DFT results

a supported Fe_6 cluster on a graphene sheet (lowest-energy structure found, unreacted with the surface) was studied in r²SCAN+rVV10 (remark: this method missed its lab check), where its binding energy per atom against isolated adatoms (positive if bound) equals 1.96 eV, its energy to detach one atom as an isolated adatom equals 2.90 eV, its energy per atom relative to the bulk metal equals 2.27 eV, its binding energy per atom against free atoms (positive if bound) equals 2.61 eV, its energy to split into adsorbed clusters of 4 and 2 atoms equals 4.05 eV and its energy to split into adsorbed clusters of 3 and 3 atoms equals 4.22 eV.

Cu_3 supported on non-terminated Si(100) with a p(2×2) buckled-dimer structure (lowest-energy structure found, unreacted with the surface) was studied in rev-vdW-DF2 (remark: the same calculation in r2SCAN+rVV10 missed its lab check), where its binding energy per atom against isolated adatoms (positive if bound) equals 0.24 eV, its energy per atom relative to the bulk metal equals 0.48 eV and its binding energy per atom against free atoms (positive if bound) equals 3.12 eV.

Ni_4 on low-temperature (α) cristobalite SiO2(101), 4.9 F·nm⁻² (lowest-energy structure found, unreacted with the surface) was studied in DFT (PBEsol) (remark: the same calculation in r2SCAN+rVV10 missed its lab check; an atom lies within the surface; includes the cost of raising sunken adatoms to the surface), where its binding energy per atom against isolated adatoms (positive if bound) equals 1.21 eV.

a supported Ti_3 cluster on hydroxylated α-Al2O3(0001) at a bridging-OH density of 15.3 nm⁻² (lowest-energy structure found, surface reactions included) was studied in DFT (PBEsol) (remark: the same calculation in r2SCAN+rVV10 missed its lab check; it reacts with the surface, and a lower structure may well be missing), where its binding energy per atom against isolated adatoms (positive if bound) equals 3.94 eV, its energy per atom relative to the bulk metal equals 0.38 eV and its binding energy per atom against free atoms (positive if bound) equals 5.45 eV.

Within RPBE, Mo_4/F-TiN(111) (full F layer on the next N sites) (lowest-energy structure found, unreacted with the surface) (remark: the same calculation in r2SCAN+rVV10 missed its lab check; a larger cell may hold a lower, longer shape; rests on an intact structure that is metastable against reacting with the surface; a cluster changed between flat and heaped in this method; an idealized termination; the flat form isn't level) is found to have a binding energy per atom against isolated adatoms (positive if bound) of 2.39 eV, an energy to detach one atom as an isolated adatom of 3.53 eV, an energy per atom relative to the bulk metal of 3.25 eV, a binding energy per atom against free atoms (positive if bound) of 2.40 eV and an energy to split into adsorbed clusters of 2 and 2 atoms of 2.32 eV.

Fe6 cluster adsorbed on the clean (-111) surface of monoclinic HfO2 (lowest-energy structure found, unreacted with the surface) was studied in r²SCAN+rVV10 (remark: this method missed its lab check; rests on an intact structure that is metastable against reacting with the surface), where its binding energy per atom against isolated adatoms (positive if bound) equals 1.19 eV and its energy to detach one atom as an isolated adatom equals 1.56 eV.

Within DFT (PBEsol), magnesium cluster (n = 5) on a monolayer WSe2 support (lowest-energy structure found, unreacted with the surface) (remark: the same calculation in r2SCAN+rVV10 missed its lab check) is found to have a binding energy per atom against isolated adatoms (positive if bound) of 0.45 eV, an energy to detach one atom as an isolated adatom of 0.73 eV, an energy per atom relative to the bulk metal of 0.96 eV, a binding energy per atom against free atoms (positive if bound) of 0.75 eV and an energy to split into adsorbed clusters of 3 and 2 atoms of 0.83 eV.

Within DFT (PBEsol), Pt_3 supported on non-terminated Ge(100) with a p(2×2) buckled-dimer structure (lowest-energy structure found, surface reactions included) (remark: the same calculation in r2SCAN+rVV10 missed its lab check; an atom lies within the surface; it reacts with the surface, and a lower structure may well be missing) is found to have a binding energy per atom against isolated adatoms (positive if bound) of 0.57 eV and an energy per atom relative to the bulk metal of 0.05 eV.

W_4 cluster on the clean distorted cubic TaN(100) surface (lowest-energy structure found, unreacted with the surface) was studied in RPBE (remark: the same calculation in r2SCAN+rVV10 missed its lab check; rests on an intact structure that is metastable against reacting with the surface; a soft, vacancy-free slab, unlike the real crystal), where its binding energy per atom against isolated adatoms (positive if bound) equals 1.69 eV, its energy to detach one atom as an isolated adatom equals 2.97 eV, its energy per atom relative to the bulk metal equals 2.24 eV, its binding energy per atom against free atoms (positive if bound) equals 5.41 eV and its energy to split into adsorbed clusters of 2 and 2 atoms equals 3.04 eV.

Al_2/β-Si3N4(0001) (bare surface) (lowest-energy structure found, unreacted with the surface) was studied in r²SCAN+rVV10 (remark: this method missed its lab check; the program warned about an electronic state; the surface is metastable, as it has a lower form), where its binding energy per atom against isolated adatoms (positive if bound) equals -0.79 eV and its energy to detach one atom as an isolated adatom equals -1.58 eV.

Ti5/Ru(0001) (lowest-energy structure found, unreacted with the surface) was studied in r²SCAN+rVV10 (remark: this method missed its lab check; the program warned about an electronic state), where its binding energy per atom against isolated adatoms (positive if bound) equals -0.16 eV, its energy to detach one atom as an isolated adatom equals -0.33 eV, its energy per atom relative to the bulk metal equals -0.84 eV, its binding energy per atom against free atoms (positive if bound) equals 5.71 eV and its energy to split into adsorbed clusters of 3 and 2 atoms equals -0.53 eV.

Within r²SCAN+rVV10, Ir4/Rh(111) (lowest-energy structure found, unreacted with the surface) (remark: this method missed its lab check; the slab's magnetism may be an artefact) is found to have a binding energy per atom against isolated adatoms (positive if bound) of 0.92 eV, an energy to detach one atom as an isolated adatom of 1.48 eV, an energy per atom relative to the bulk metal of 1.50 eV, a binding energy per atom against free atoms (positive if bound) of 6.08 eV and an energy to split into adsorbed clusters of 2 and 2 atoms of 1.90 eV.

ruthenium cluster (n = 2) on a monolayer WS2 support (lowest-energy structure found, unreacted with the surface) was studied in HSE06+D3(BJ)//r²SCAN+rVV10 (remark: the same calculation in r2SCAN+rVV10 missed its lab check; rests on an intact structure that is metastable against reacting with the surface), where its binding energy per atom against isolated adatoms (positive if bound) equals 0.21 eV, its energy to detach one atom as an isolated adatom equals 0.42 eV and its binding energy per atom against free atoms (positive if bound) equals 2.66 eV.

Rh_4 on monolayer h-BN (lowest-energy structure found, unreacted with the surface) was studied in HSE06+D3(BJ)//r²SCAN+rVV10 (remark: the same calculation in r2SCAN+rVV10 missed its lab check), where its binding energy per atom against isolated adatoms (positive if bound) equals 1.41 eV, its binding energy per atom against free atoms (positive if bound) equals 2.30 eV and its energy to split into adsorbed clusters of 2 and 2 atoms equals 3.19 eV.

Cu5/Co(0001) (lowest-energy structure found, unreacted with the surface) was studied in r²SCAN+rVV10 (remark: this method missed its lab check), where its binding energy per atom against isolated adatoms (positive if bound) equals 0.33 eV, its energy to detach one atom as an isolated adatom equals 0.53 eV, its energy per atom relative to the bulk metal equals 0.43 eV, its binding energy per atom against free atoms (positive if bound) equals 3.71 eV and its energy to split into adsorbed clusters of 3 and 2 atoms equals 0.74 eV.

Within DFT (PBEsol), Au3/Cu(100) (lowest-energy structure found, unreacted with the surface) (remark: the same calculation in r2SCAN+rVV10 missed its lab check) is found to have a binding energy per atom against isolated adatoms (positive if bound) of 0.15 eV, an energy to detach one atom as an isolated adatom of 0.27 eV, an energy per atom relative to the bulk metal of -0.07 eV and a binding energy per atom against free atoms (positive if bound) of 3.80 eV.

Within r²SCAN+rVV10, a 5-atom Ag cluster on bare InP(110) (lowest form found, unreacted with the surface) (remark: this method missed its lab check; may include a change of the surface itself; rests on an intact structure that is metastable against reacting with the surface; the flat form isn't level) is found to have a binding energy per atom against isolated adatoms (positive if bound) of 0.48 eV, an energy per atom relative to the bulk metal of 0.73 eV, a binding energy per atom against free atoms (positive if bound) of 2.44 eV and an energy to split into adsorbed clusters of 3 and 2 atoms of 0.15 eV.

Within r²SCAN+rVV10, Cu3/Pt(111) (lowest-energy structure found, unreacted with the surface) (remark: this method missed its lab check; the program warned about an electronic state) is found to have a binding energy per atom against isolated adatoms (positive if bound) of 0.16 eV, an energy to detach one atom as an isolated adatom of 0.38 eV, an energy per atom relative to the bulk metal of 0.25 eV and a binding energy per atom against free atoms (positive if bound) of 3.89 eV.

a 5-atom Au cluster on bare ZrN(100) (lowest form found, unreacted with the surface) was studied in RPBE (remark: the same calculation in r2SCAN+rVV10 missed its lab check; a larger cell may hold a lower, longer shape), where its binding energy per atom against isolated adatoms (positive if bound) equals -0.07 eV, its energy per atom relative to the bulk metal equals -0.11 eV, its binding energy per atom against free atoms (positive if bound) equals 2.57 eV and its energy to split into adsorbed clusters of 3 and 2 atoms equals 0.07 eV.

a 3-atom Cu cluster on bare C54-TiSi2(001) (lowest-energy structure found, surface reactions included) was studied in RPBE (remark: the same calculation in r2SCAN+rVV10 missed its lab check; may include a change of the surface itself; it reacts with the surface, and a lower structure may well be missing; the thin slab distorts; the surface is metastable, as it has a lower form), where its binding energy per atom against isolated adatoms (positive if bound) equals -0.15 eV, its energy per atom relative to the bulk metal equals 0.07 eV and its binding energy per atom against free atoms (positive if bound) equals 2.96 eV.

Sb4/Ta(110) (lowest-energy structure found, unreacted with the surface) was studied in r²SCAN+rVV10 (remark: this method missed its lab check; a much lower form may have been missed), where its binding energy per atom against isolated adatoms (positive if bound) equals -0.02 eV, its energy to detach one atom as an isolated adatom equals -0.04 eV, its binding energy per atom against free atoms (positive if bound) equals 4.71 eV and its energy to split into adsorbed clusters of 2 and 2 atoms equals -0.01 eV.

Within RPBE, Ir_6 cluster on the clean W-terminated WC(0001) surface (lowest-energy structure found, unreacted with the surface) (remark: the same calculation in r2SCAN+rVV10 missed its lab check; a larger cell may hold a lower, longer shape) is found to have a binding energy per atom against isolated adatoms (positive if bound) of 0.19 eV, an energy to detach one atom as an isolated adatom of 0.14 eV, an energy per atom relative to the bulk metal of -0.25 eV, a binding energy per atom against free atoms (positive if bound) of 6.78 eV, an energy to split into adsorbed clusters of 4 and 2 atoms of 0.49 eV and an energy to split into adsorbed clusters of 3 and 3 atoms of 0.28 eV.

Al4/W(110) (lowest-energy structure found, unreacted with the surface) was studied in DFT (PBEsol) (remark: the same calculation in r2SCAN+rVV10 missed its lab check), where its binding energy per atom against isolated adatoms (positive if bound) equals 0.34 eV, its energy to detach one atom as an isolated adatom equals 0.56 eV, its energy per atom relative to the bulk metal equals -0.77 eV, its binding energy per atom against free atoms (positive if bound) equals 4.58 eV and its energy to split into adsorbed clusters of 2 and 2 atoms equals 0.61 eV.

Within DFT (PBEsol), W_4 on bare wz-ZnO(10-10) (lowest-energy structure found, unreacted with the surface) (remark: the same calculation in r2SCAN+rVV10 missed its lab check; rests on an intact structure that is metastable against reacting with the surface) is found to have a binding energy per atom against isolated adatoms (positive if bound) of 3.23 eV, an energy to detach one atom as an isolated adatom of 4.46 eV, an energy per atom relative to the bulk metal of 3.05 eV, a binding energy per atom against free atoms (positive if bound) of 6.10 eV and an energy to split into adsorbed clusters of 2 and 2 atoms of 3.95 eV.